Simulation summary

r2SCAN meta-GGA gives Ta4Ru5Ge (P4/mmm) a free-carrier plasma energy without interband screening of 4.67 eV, a smallest principal Drude plasma energy ħω_p of 2.61 eV, a lowest volume plasmon energy E_p of 16.50 eV, a total solar absorptance of an opaque surface of 42 %, a visible transmittance T_vis at a film thickness of 10 nm of 19 % and a spectral width of the hyperbolic regime of 0.00 eV.
r2SCAN meta-GGA predicts that cubic Ti4CN3 (Pm-3m, No. 221) has a free-carrier plasma energy without interband screening of 6.54 eV, a lowest volume plasmon energy E_p of 12.51 eV, a localized surface plasmon resonance quality factor −ε_1/ε_2 at 633 nm of 0.90, a total solar absorptance of an opaque surface of 37 %, a visible transmittance T_vis at a film thickness of 10 nm of 63 % and an average interband dielectric loss factor ε″ over the 800–2500 nm band of 11.
r2SCAN meta-GGA predicts that CaLaCuAu (F-43m) has a free-carrier plasma energy without interband screening of 4.55 eV, a lowest volume plasmon energy E_p of 10.43 eV, a localized surface plasmon resonance quality factor −ε_1/ε_2 at 633 nm of 0.18, a total solar absorptance of an opaque surface of 41 %, a visible transmittance T_vis at a film thickness of 10 nm of 42 % and an average interband dielectric loss factor ε″ over the 800–2500 nm band of 28.
r2SCAN meta-GGA predicts that orthorhombic BaCaPtSi3 (Fmmm, No. 69) has a free-carrier plasma energy without interband screening of 2.94 eV, a smallest principal Drude plasma energy ħω_p of 1.64 eV, a lowest volume plasmon energy E_p of 12.51 eV, a total solar absorptance of an opaque surface of 56 %, a visible transmittance T_vis at a film thickness of 10 nm of 44 % and a spectral width of the hyperbolic regime of 0.00 eV.
r2SCAN meta-GGA predicts that tetragonal Y2CuZn (P4/mmm, No. 123) has a free-carrier plasma energy without interband screening of 4.20 eV, a smallest principal Drude plasma energy ħω_p of 4.10 eV, a lowest volume plasmon energy E_p of 12.24 eV, a localized surface plasmon resonance quality factor −ε_1/ε_2 at 633 nm of 0.11, a total solar absorptance of an opaque surface of 44 % and a visible transmittance T_vis at a film thickness of 10 nm of 38 %.
r2SCAN meta-GGA gives Heusler Rh2MnSn a free-carrier plasma energy without interband screening of 4.86 eV, a lowest volume plasmon energy E_p of 6.14 eV, a total solar absorptance of an opaque surface of 49 %, a visible transmittance T_vis at a film thickness of 10 nm of 31 % and an average interband dielectric loss factor ε″ over the 800–2500 nm band of 19.
r2SCAN meta-GGA gives tetragonal Mg3Au4Zn (P4/mmm, No. 123) a free-carrier plasma energy without interband screening of 8.22 eV, a smallest principal Drude plasma energy ħω_p of 7.46 eV, a localized surface plasmon resonance quality factor −ε_1/ε_2 at 633 nm of 1.9, a total solar absorptance of an opaque surface of 15 %, a visible transmittance T_vis at a film thickness of 10 nm of 22 % and a spectral width of the hyperbolic regime of 0.00 eV.
r2SCAN meta-GGA predicts that monoclinic In2Ga5 (C2/m, No. 12) has a free-carrier plasma energy without interband screening of 7.35 eV, a smallest principal Drude plasma energy ħω_p of 6.37 eV, a lowest volume plasmon energy E_p of 12.75 eV, a localized surface plasmon resonance quality factor −ε_1/ε_2 at 633 nm of 1.2, a total solar absorptance of an opaque surface of 17 % and a visible transmittance T_vis at a film thickness of 10 nm of 10 %.
r2SCAN meta-GGA predicts that Ca2Pd5SnGe2 (P4/mbm) has a free-carrier plasma energy without interband screening of 3.97 eV, a smallest principal Drude plasma energy ħω_p of 3.11 eV, a lowest volume plasmon energy E_p of 11.38 eV, a localized surface plasmon resonance quality factor −ε_1/ε_2 at 633 nm of 0.64, a total solar absorptance of an opaque surface of 37 % and a visible transmittance T_vis at a film thickness of 10 nm of 41 %.
r2SCAN meta-GGA gives monoclinic Y3Ag2Zn4 (C2/m, No. 12) a free-carrier plasma energy without interband screening of 4.46 eV, a smallest principal Drude plasma energy ħω_p of 4.25 eV, a lowest volume plasmon energy E_p of 12.43 eV, a localized surface plasmon resonance quality factor −ε_1/ε_2 at 633 nm of 1.1, a total solar absorptance of an opaque surface of 32 % and a visible transmittance T_vis at a film thickness of 10 nm of 47 %.
r2SCAN meta-GGA gives tetragonal Ti2Rh3 (I4/mmm, No. 139) a free-carrier plasma energy without interband screening of 3.88 eV, a smallest principal Drude plasma energy ħω_p of 3.75 eV, a lowest volume plasmon energy E_p of 10.63 eV, a total solar absorptance of an opaque surface of 44 %, a visible transmittance T_vis at a film thickness of 10 nm of 19 % and a spectral width of the hyperbolic regime of 0.00 eV.
r²SCAN+rVV10 gives trigonal La3P2S (P-3m1, No. 164) a free-carrier plasma energy without interband screening of 3.68 eV, a smallest principal Drude plasma energy ħω_p of 3.40 eV, a lowest volume plasmon energy E_p of 1.27 eV, a width of the transparent region above the plasmon frequency of 0.50 eV, a total solar absorptance of an opaque surface of 63 % and a visible transmittance T_vis at a film thickness of 10 nm of 57 %.
r2SCAN meta-GGA gives orthorhombic Y2IrAs (Amm2, No. 38) a free-carrier plasma energy without interband screening of 2.29 eV, a smallest principal Drude plasma energy ħω_p of 0.97 eV, a lowest volume plasmon energy E_p of 14.80 eV, a total solar absorptance of an opaque surface of 50 %, a visible transmittance T_vis at a film thickness of 10 nm of 21 % and a spectral width of the hyperbolic regime of 0.00 eV.
r2SCAN meta-GGA predicts that BaAu7Ge2 (Cmmm) has a free-carrier plasma energy without interband screening of 4.08 eV, a smallest principal Drude plasma energy ħω_p of 3.83 eV, a localized surface plasmon resonance quality factor −ε_1/ε_2 at 633 nm of 0.31, a total solar absorptance of an opaque surface of 44 %, a visible transmittance T_vis at a film thickness of 10 nm of 38 % and a spectral width of the hyperbolic regime of 0.00 eV.
r2SCAN meta-GGA predicts that hexagonal CePd2Ga3 (P6/mmm, No. 191) has a free-carrier plasma energy without interband screening of 4.33 eV, a lowest volume plasmon energy E_p of 13.93 eV, a localized surface plasmon resonance quality factor −ε_1/ε_2 at 633 nm of 0.39, a total solar absorptance of an opaque surface of 39 %, a visible transmittance T_vis at a film thickness of 10 nm of 32 % and an average interband dielectric loss factor ε″ over the 800–2500 nm band of 29.
r2SCAN meta-GGA gives orthorhombic Sc5IrAu2 (Pbam, No. 55) a free-carrier plasma energy without interband screening of 2.26 eV, a smallest principal Drude plasma energy ħω_p of 1.53 eV, a lowest volume plasmon energy E_p of 12.59 eV, a total solar absorptance of an opaque surface of 48 %, a visible transmittance T_vis at a film thickness of 10 nm of 31 % and a spectral width of the hyperbolic regime of 0.00 eV.
r2SCAN meta-GGA predicts that orthorhombic BaSrPd10 (Pmmm, No. 47) has a free-carrier plasma energy without interband screening of 4.21 eV, a smallest principal Drude plasma energy ħω_p of 3.75 eV, a lowest volume plasmon energy E_p of 7.40 eV, a localized surface plasmon resonance quality factor −ε_1/ε_2 at 633 nm of 0.47, a total solar absorptance of an opaque surface of 38 % and a visible transmittance T_vis at a film thickness of 10 nm of 28 %.
r2SCAN meta-GGA predicts that tetragonal Sc5Pd4Zn (P4/mmm, No. 123) has a free-carrier plasma energy without interband screening of 5.49 eV, a smallest principal Drude plasma energy ħω_p of 4.81 eV, a lowest volume plasmon energy E_p of 11.26 eV, a localized surface plasmon resonance quality factor −ε_1/ε_2 at 633 nm of 0.76, a total solar absorptance of an opaque surface of 39 % and a visible transmittance T_vis at a film thickness of 10 nm of 54 %.
r2SCAN meta-GGA predicts that tetragonal CaRhAuSi2 (I-4m2, No. 119) has a free-carrier plasma energy without interband screening of 4.77 eV, a smallest principal Drude plasma energy ħω_p of 4.70 eV, a lowest volume plasmon energy E_p of 16.38 eV, a localized surface plasmon resonance quality factor −ε_1/ε_2 at 633 nm of 0.65, a total solar absorptance of an opaque surface of 39 % and a visible transmittance T_vis at a film thickness of 10 nm of 44 %.
r2SCAN meta-GGA predicts that trigonal Zr2Ni6Ga (P-3m1, No. 164) has a free-carrier plasma energy without interband screening of 3.54 eV, a smallest principal Drude plasma energy ħω_p of 3.16 eV, a lowest volume plasmon energy E_p of 14.91 eV, a localized surface plasmon resonance quality factor −ε_1/ε_2 at 633 nm of 0.17, a total solar absorptance of an opaque surface of 38 % and a visible transmittance T_vis at a film thickness of 10 nm of 19 %.
r2SCAN meta-GGA gives CaSc2Ni3 (P4/mmm) a free-carrier plasma energy without interband screening of 5.41 eV, a smallest principal Drude plasma energy ħω_p of 5.02 eV, a lowest volume plasmon energy E_p of 12.30 eV, a localized surface plasmon resonance quality factor −ε_1/ε_2 at 633 nm of 0.32, a total solar absorptance of an opaque surface of 39 % and a visible transmittance T_vis at a film thickness of 10 nm of 44 %.
r2SCAN meta-GGA predicts that orthorhombic Sr2MgAg2Zn (Ibam, No. 72) has a free-carrier plasma energy without interband screening of 4.39 eV, a smallest principal Drude plasma energy ħω_p of 2.83 eV, a lowest volume plasmon energy E_p of 4.61 eV, a width of the transparent region above the plasmon frequency of 0.00 eV, a localized surface plasmon resonance quality factor −ε_1/ε_2 at 633 nm of 0.84 and a total solar absorptance of an opaque surface of 26 %.
r2SCAN meta-GGA predicts that tetragonal Mg4IrPd3 (P4/mmm, No. 123) has a free-carrier plasma energy without interband screening of 5.43 eV, a smallest principal Drude plasma energy ħω_p of 5.17 eV, a lowest volume plasmon energy E_p of 15.10 eV, a localized surface plasmon resonance quality factor −ε_1/ε_2 at 633 nm of 0.87, a total solar absorptance of an opaque surface of 31 % and a visible transmittance T_vis at a film thickness of 10 nm of 35 %.
r2SCAN meta-GGA gives orthorhombic Ca3PtAu2 (Cmmm, No. 65) a free-carrier plasma energy without interband screening of 5.93 eV, a smallest principal Drude plasma energy ħω_p of 5.87 eV, a lowest volume plasmon energy E_p of 10.83 eV, a localized surface plasmon resonance quality factor −ε_1/ε_2 at 633 nm of 0.41, a total solar absorptance of an opaque surface of 35 % and a visible transmittance T_vis at a film thickness of 10 nm of 35 %.
r2SCAN meta-GGA gives Ti6TaRh5 (Immm) a free-carrier plasma energy without interband screening of 3.67 eV, a smallest principal Drude plasma energy ħω_p of 2.90 eV, a lowest volume plasmon energy E_p of 12.35 eV, a localized surface plasmon resonance quality factor −ε_1/ε_2 at 633 nm of 0.27, a total solar absorptance of an opaque surface of 37 % and a visible transmittance T_vis at a film thickness of 10 nm of 19 %.
r2SCAN meta-GGA predicts that L12 TmPt3 has a free-carrier plasma energy without interband screening of 5.08 eV, a lowest volume plasmon energy E_p of 13.58 eV, a total solar absorptance of an opaque surface of 45 %, a visible transmittance T_vis at a film thickness of 10 nm of 15 % and an average interband dielectric loss factor ε″ over the 800–2500 nm band of 17.
r2SCAN meta-GGA gives trigonal Hf3TiSb2P2 (P3m1, No. 156) a free-carrier plasma energy without interband screening of 2.39 eV, a smallest principal Drude plasma energy ħω_p of 2.08 eV, a lowest volume plasmon energy E_p of 18.85 eV, a total solar absorptance of an opaque surface of 48 %, a visible transmittance T_vis at a film thickness of 10 nm of 29 % and a spectral width of the hyperbolic regime of 0.00 eV.
r2SCAN meta-GGA gives monoclinic Y6GaAs2Se3 (C2/m, No. 12) a free-carrier plasma energy without interband screening of 3.09 eV, a smallest principal Drude plasma energy ħω_p of 2.87 eV, a lowest volume plasmon energy E_p of 16.11 eV, a total solar absorptance of an opaque surface of 62 %, a visible transmittance T_vis at a film thickness of 10 nm of 55 % and a spectral width of the hyperbolic regime of 0.00 eV.
r2SCAN meta-GGA predicts that orthorhombic Ca4AuN2 (Cmcm, No. 63) has a free-carrier plasma energy without interband screening of 2.83 eV, a smallest principal Drude plasma energy ħω_p of 1.08 eV, a lowest volume plasmon energy E_p of 9.82 eV, an onset of interband transitions of 0.81 eV, a total solar absorptance of an opaque surface of 65 % and a visible transmittance T_vis at a film thickness of 10 nm of 48 %.
r2SCAN meta-GGA predicts that cubic Ta4Pt2C (Fd-3m, No. 227) has a free-carrier plasma energy without interband screening of 1.79 eV, a lowest volume plasmon energy E_p of 20.15 eV, a total solar absorptance of an opaque surface of 44 %, a visible transmittance T_vis at a film thickness of 10 nm of 20 % and an average interband dielectric loss factor ε″ over the 800–2500 nm band of 45.
r2SCAN meta-GGA gives tetragonal Sr2Pd4AgGa3 (P-4m2, No. 115) a free-carrier plasma energy without interband screening of 4.75 eV, a smallest principal Drude plasma energy ħω_p of 3.72 eV, a lowest volume plasmon energy E_p of 11.00 eV, a localized surface plasmon resonance quality factor −ε_1/ε_2 at 633 nm of 0.99, a total solar absorptance of an opaque surface of 31 % and a visible transmittance T_vis at a film thickness of 10 nm of 43 %.
r2SCAN meta-GGA gives tetragonal CaNi2GeSi (I4mm, No. 107) a free-carrier plasma energy without interband screening of 5.37 eV, a lowest volume plasmon energy E_p of 16.28 eV, a localized surface plasmon resonance quality factor −ε_1/ε_2 at 633 nm of 0.26, a total solar absorptance of an opaque surface of 40 %, a visible transmittance T_vis at a film thickness of 10 nm of 45 % and a spectral width of the hyperbolic regime of 0.00 eV.